First-principles data

| formula | symmetry | method | result | experiment |
|---|---|---|---|---|
| wolframite-type ScTaO4 | P2/c | DFT (r2SCAN) | density 6.89 g/cm³; energy above competing phases -72 meV/atom; cohesive energy 7.35 eV/atom | - |
| thallium borohydride (TlBH4) | P4/nmm | DFT (r2SCAN) | density 5.11 g/cm³; energy above competing phases 4 meV/atom; cohesive energy 3.02 eV/atom | - |
| intermetallic ThAg2 | P6/mmm | DFT (r2SCAN) | density 10.83 g/cm³; cohesive energy 4.05 eV/atom; states at Fermi level 0.46 per eV per atom | - |
| Be1 F12 Na24 Te7 | Amm2 | DFT (r2SCAN) | density 3.39 g/cm³; energy above competing phases 4 meV/atom; cohesive energy 3.40 eV/atom | - |
| Na2SnSe3 (sodium tin selenide) | Aea2 | DFT (r2SCAN) | density 3.91 g/cm³; energy above competing phases 13 meV/atom; cohesive energy 3.09 eV/atom | Na2SnSe3 (monoclinic): density = 3.92 g/cm³ (experimental density) |
| TbTl9 | P4/mmm | DFT (r2SCAN) | density 11.36 g/cm³; energy above competing phases 65 meV/atom; states at Fermi level 0.48 per eV per atom | - |
| ordered Cd0.5Zn0.5S2C2N2 | P-1 | DFT (r2SCAN) | density 2.49 g/cm³; energy above competing phases 325 meV/atom; cohesive energy 4.51 eV/atom | - |
| aluminium tantalate (AlTaO4) | P21/c | DFT (r2SCAN) | density 7.27 g/cm³; cohesive energy 6.96 eV/atom | AlTaO4 (alumotantite, Pbcn): density = 7.47 g/cm³ |
| Th3Pt4Sb4 (thorium platinum antimonide) | I-42m | r2SCAN+rVV10 | density 10.86 g/cm³; energy above competing phases 232 meV/atom; cohesive energy 5.95 eV/atom | - |
| AgGeCl3 | R-3 | DFT-PBE | density 3.48 g/cm³; energy above competing phases 54 meV/atom; cohesive energy 2.79 eV/atom | - |
| niobium diboride (NbB2) | I41/amd | DFT-PBEsol | density 6.98 g/cm³; states at Fermi level 0.34 per eV per atom | NbB2 (hexagonal, P6/mmm): density = 6.97 g/cm³ |
| NaTc3O9 | P-3m1 | DFT-PBEsol | density 4.81 g/cm³; states at Fermi level 0.28 per eV per atom | - |
| KHgScSe3 (potassium mercury scandium selenide) | P21/m | r2SCAN+rVV10 | density 5.21 g/cm³; cohesive energy 3.58 eV/atom | - |
| Ti2TaCuCd | I4mm | DFT (r2SCAN) | density 8.99 g/cm³; energy above competing phases 60 meV/atom; cohesive energy 4.49 eV/atom; states at Fermi level 0.78 per eV per atom | - |
| Y6PtBr10 (yttrium platinum bromide) | P-1 | r2SCAN+rVV10 | density 4.82 g/cm³; energy above competing phases -22 meV/atom; cohesive energy 4.66 eV/atom | - |
| calcium pyrovanadate (Ca2V2O7) | C2/m | DFT (r2SCAN) | density 3.02 g/cm³; energy above competing phases -47 meV/atom; cohesive energy 6.05 eV/atom | - |